{"formula": "Na3Ac2PuSe6", "sg": "C2/m", "xc": "r2SCAN+rVV10", "electrons per atom (filled shells, Se 4p)": 4.7, "band centre from the valence band top (filled shells, Se 4p) [eV]": -2.15}
{"formula": "Y3Ni2PdAl3", "sg": "P-62m", "xc": "DFT-r2SCAN", "electrons per atom (filled shells, Al 3p)": 2.3, "band centre from the Fermi level (filled shells, Al 3p) [eV]": -2.53}
{"formula": "Sr3Mg7Pt4", "sg": "C2/m", "xc": "DFT-r2SCAN", "electrons per atom (filled shells, Pt 5d)": 9.5, "band centre from the Fermi level (filled shells, Pt 5d) [eV]": -3.13}
{"formula": "MgCd4Se5", "sg": "#82", "xc": "r2SCAN+rVV10", "electrons per atom (filled shells, Cd 4d)": 10, "band centre from the valence band top (filled shells, Cd 4d) [eV]": -7.70, "electrons per atom (filled shells, Se 4p)": 5.2, "band centre from the valence band top (filled shells, Se 4p) [eV]": -1.85}
{"formula": "Li3SnSiO4(BO3)", "sg": "#11", "xc": "DFT-r2SCAN", "electrons per atom (filled shells, B 2p)": 1.1, "band centre from the valence band top (filled shells, B 2p) [eV]": -3.48, "electrons per atom (filled shells, O 2p)": 5.1, "band centre from the valence band top (filled shells, O 2p) [eV]": -2.39}
{"formula": "BaSrGeO4", "sg": "#11", "xc": "DFT-r2SCAN", "electrons per atom (filled shells, Ba 5p)": 5.9, "band centre from the valence band top (filled shells, Ba 5p) [eV]": -10.46, "electrons per atom (filled shells, Ge 4s)": 0.5, "band centre from the valence band top (filled shells, Ge 4s) [eV]": -5.81, "electrons per atom (filled shells, Ge 4p)": 1.0, "band centre from the valence band top (filled shells, Ge 4p) [eV]": -3.04}
{"formula": "MoPt3", "sg": "#139", "xc": "DFT-r2SCAN", "electrons per atom (filled shells, Mo 4d)": 5.1, "band centre from the Fermi level (filled shells, Mo 4d) [eV]": -3.22, "electrons per atom (filled shells, Pt 5d)": 8.9, "band centre from the Fermi level (filled shells, Pt 5d) [eV]": -3.97}
{"formula": "YMnAu4", "sg": "P4/mmm", "xc": "DFT-r2SCAN", "electrons per atom (filled shells, Y 4d)": 2.3, "band centre from the Fermi level (filled shells, Y 4d) [eV]": -3.08, "electrons per atom (filled shells, Mn 3d)": 5.5, "band centre from the Fermi level (filled shells, Mn 3d) [eV]": -3.40, "electrons per atom (filled shells, Au 5d)": 9.7, "band centre from the Fermi level (filled shells, Au 5d) [eV]": -4.78}
{"formula": "CdZr4(PO4)6", "sg": "#148", "xc": "DFT-r2SCAN", "electrons per atom (filled shells, O 2p)": 5.0, "band centre from the valence band top (filled shells, O 2p) [eV]": -2.73}
{"formula": "CuAg4In", "sg": "#123", "xc": "DFT-r2SCAN", "electrons per atom (filled shells, In 5p)": 2.4, "band centre from the Fermi level (filled shells, In 5p) [eV]": -3.62}
{"formula": "LiCa2NpO6", "sg": "R3", "xc": "DFT-r2SCAN", "electrons per atom (filled shells, Np 6d)": 1.8, "band centre from the valence band top (filled shells, Np 6d) [eV]": -3.27, "electrons per atom (filled shells, Np 5f)": 3.5, "band centre from the valence band top (filled shells, Np 5f) [eV]": -1.94, "electrons per atom (filled shells, O 2p)": 4.8, "band centre from the valence band top (filled shells, O 2p) [eV]": -1.90}
{"formula": "C15H10F3N5O2", "sg": "P-1", "xc": "r2SCAN+rVV10", "electrons per atom (filled shells, N 2p)": 3.2, "band centre from the valence band top (filled shells, N 2p) [eV]": -5.45, "electrons per atom (filled shells, F 2p)": 5.1, "band centre from the valence band top (filled shells, F 2p) [eV]": -6.32}
{"formula": "Tl3Sr2UTe6", "sg": "#12", "xc": "r2SCAN+rVV10", "electrons per atom (filled shells, Te 5s)": 1.7, "band centre from the valence band top (filled shells, Te 5s) [eV]": -10.10, "electrons per atom (filled shells, Te 5p)": 4.6, "band centre from the valence band top (filled shells, Te 5p) [eV]": -1.56}
{"formula": "MgFe2O2(BO3)", "sg": "Pbam", "xc": "r2SCAN+U", "electrons per atom (filled shells, Fe 3d)": 5.9, "band centre from the valence band top (filled shells, Fe 3d) [eV]": -5.12, "electrons per atom (filled shells, B 2p)": 1.0, "band centre from the valence band top (filled shells, B 2p) [eV]": -6.40, "electrons per atom (filled shells, O 2p)": 5.2, "band centre from the valence band top (filled shells, O 2p) [eV]": -4.48}
{"formula": "SrNiRhGa2", "sg": "#119", "xc": "DFT-r2SCAN", "electrons per atom (filled shells, Ga 4p)": 2.4, "band centre from the Fermi level (filled shells, Ga 4p) [eV]": -2.58}
{"formula": "GdWO4Br", "sg": "#2", "xc": "DFT-r2SCAN", "electrons per atom (filled shells, O 2p)": 4.8, "band centre from the valence band top (filled shells, O 2p) [eV]": -3.73, "electrons per atom (filled shells, Br 4p)": 5.5, "band centre from the valence band top (filled shells, Br 4p) [eV]": -1.29}
{"formula": "Cu2Sc2Ge4O13", "sg": "P21/m", "xc": "r2SCAN+U", "electrons per atom (filled shells, Cu 3d)": 9.2, "band centre from the valence band top (filled shells, Cu 3d) [eV]": -2.93, "electrons per atom (filled shells, Sc 3d)": 1.1, "band centre from the valence band top (filled shells, Sc 3d) [eV]": -3.01, "electrons per atom (filled shells, Ge 4s)": 0.5, "band centre from the valence band top (filled shells, Ge 4s) [eV]": -7.41}
{"formula": "Ca8SbAs5", "sg": "I-4", "xc": "r2SCAN+rVV10", "electrons per atom (filled shells, As 4p)": 4.8, "band centre from the Fermi level (filled shells, As 4p) [eV]": -1.26}
{"formula": "Fr2MnTiS4", "sg": "#70", "xc": "r2SCAN+rVV10", "electrons per atom (filled shells, Mn 3d)": 5.3, "band centre from the valence band top (filled shells, Mn 3d) [eV]": -2.66, "electrons per atom (filled shells, Ti 3d)": 2.7, "electrons per atom (filled shells, S 3p)": 4.9, "band centre from the valence band top (filled shells, S 3p) [eV]": -2.38}
{"formula": "Ba2SnTe2Se2", "sg": "#11", "xc": "r2SCAN+rVV10", "electrons per atom (filled shells, Ba 5p)": 6.0, "band centre from the valence band top (filled shells, Ba 5p) [eV]": -13.12, "electrons per atom (filled shells, Sn 5s)": 1.3, "band centre from the valence band top (filled shells, Sn 5s) [eV]": -8.12, "electrons per atom (filled shells, Sn 5p)": 2.3, "electrons per atom (filled shells, Te 5s)": 1.8}
{"formula": "AgAu4Zn2Si", "sg": "R-3m", "xc": "DFT-r2SCAN", "electrons per atom (filled shells, Si 3p)": 3.2, "band centre from the Fermi level (filled shells, Si 3p) [eV]": -4.51}
{"formula": "Tl4MoF7", "sg": "#12", "xc": "r2SCAN+U", "electrons per atom (filled shells, F 2p)": 5.6, "band centre from the valence band top (filled shells, F 2p) [eV]": -4.06}
{"formula": "KVF4", "sg": "#33", "xc": "r2SCAN+U", "electrons per atom (filled shells, K 3p)": 6.0, "band centre from the valence band top (filled shells, K 3p) [eV]": -12.15, "electrons per atom (filled shells, V 3d)": 2.9, "band centre from the valence band top (filled shells, V 3d) [eV]": -2.34, "electrons per atom (filled shells, F 2p)": 5.6, "band centre from the valence band top (filled shells, F 2p) [eV]": -4.64}
{"formula": "KMgPO4·H2O", "sg": "#31", "xc": "DFT-r2SCAN", "electrons per atom (filled shells, K 3p)": 6.0, "band centre from the valence band top (filled shells, K 3p) [eV]": -11.16, "electrons per atom (filled shells, H 1s)": 0.4, "band centre from the valence band top (filled shells, H 1s) [eV]": -7.20, "electrons per atom (filled shells, P 3p)": 1.1, "band centre from the valence band top (filled shells, P 3p) [eV]": -4.43}
{"formula": "Pt3Sn2Ge2", "sg": "C2/m", "xc": "DFT-r2SCAN", "electrons per atom (filled shells, Pt 5d)": 9.0, "band centre from the Fermi level (filled shells, Pt 5d) [eV]": -3.81, "electrons per atom (filled shells, Sn 5s)": 1.5, "band centre from the Fermi level (filled shells, Sn 5s) [eV]": -7.31, "electrons per atom (filled shells, Sn 5p)": 2.4, "band centre from the Fermi level (filled shells, Sn 5p) [eV]": -3.49}
{"formula": "KBOF2", "sg": "#14", "xc": "DFT-r2SCAN", "electrons per atom (filled shells, F 2p)": 5.6, "band centre from the valence band top (filled shells, F 2p) [eV]": -3.35}
{"formula": "Rb3Sr2PaTe6", "sg": "#12", "xc": "r2SCAN+rVV10", "electrons per atom (filled shells, Rb 4p)": 6.0, "band centre from the valence band top (filled shells, Rb 4p) [eV]": -10.60, "electrons per atom (filled shells, Pa 6d)": 2.8, "electrons per atom (filled shells, Pa 5f)": 1.7, "band centre from the valence band top (filled shells, Pa 5f) [eV]": -0.50, "electrons per atom (filled shells, Te 5s)": 1.8}
{"formula": "AgScNpSe4", "sg": "#74", "xc": "r2SCAN+rVV10", "electrons per atom (filled shells, Se 4p)": 4.6, "band centre from the valence band top (filled shells, Se 4p) [eV]": -2.09}
{"formula": "KSrBP2O8", "sg": "#9", "xc": "DFT-r2SCAN", "electrons per atom (filled shells, K 3p)": 6.0, "band centre from the valence band top (filled shells, K 3p) [eV]": -10.75, "electrons per atom (filled shells, B 2p)": 1.1, "band centre from the valence band top (filled shells, B 2p) [eV]": -6.75, "electrons per atom (filled shells, P 3p)": 1.1, "band centre from the valence band top (filled shells, P 3p) [eV]": -4.89}
{"formula": "MgCuIn", "sg": "Pnma", "xc": "DFT-r2SCAN", "electrons per atom (filled shells, Cu 3d)": 9.8, "band centre from the Fermi level (filled shells, Cu 3d) [eV]": -3.48, "electrons per atom (filled shells, In 5s)": 1.5, "band centre from the Fermi level (filled shells, In 5s) [eV]": -5.74, "electrons per atom (filled shells, In 5p)": 3.0, "band centre from the Fermi level (filled shells, In 5p) [eV]": -2.57}
{"formula": "MnNi6Zn2", "sg": "#69", "xc": "DFT-r2SCAN", "electrons per atom (filled shells, Mn 3d)": 5.7, "band centre from the Fermi level (filled shells, Mn 3d) [eV]": -2.79, "electrons per atom (filled shells, Ni 3d)": 8.9, "band centre from the Fermi level (filled shells, Ni 3d) [eV]": -1.97, "electrons per atom (filled shells, Zn 3d)": 10, "band centre from the Fermi level (filled shells, Zn 3d) [eV]": -7.52}
{"formula": "C18H26K2N2O4S4", "sg": "#2", "xc": "r2SCAN+rVV10", "electrons per atom (filled shells, K 3p)": 6.0, "band centre from the valence band top (filled shells, K 3p) [eV]": -12.63, "electrons per atom (filled shells, C 2p)": 2.8, "band centre from the valence band top (filled shells, C 2p) [eV]": -5.62, "electrons per atom (filled shells, O 2p)": 5.0, "band centre from the valence band top (filled shells, O 2p) [eV]": -4.90}